Q: What does r2SCAN+rVV10 give for InVO4 in Cmcm?
A: The calculated band gap is 3.58 eV.

Task: estimate the r²SCAN result for Na2TaW5N8 in P3m1.
Answer: calculated band gap 0.00 eV

Task: estimate the HSE06 result for Y4AlSe2 in Cmcm.
Answer: calculated band gap 0.00 eV

Task: estimate the HSE06 result for Rb2Mg5B4N8 in C2/c.
Answer: calculated band gap 3.62 eV